GGA-PBEsol predicts that Sr₂SO₅ (space group C2/m) has an E_f of -2.4 eV atom⁻¹.

TPSS gives TaHf (space group P4/mmm) an E_f of 0.2 eV atom⁻¹.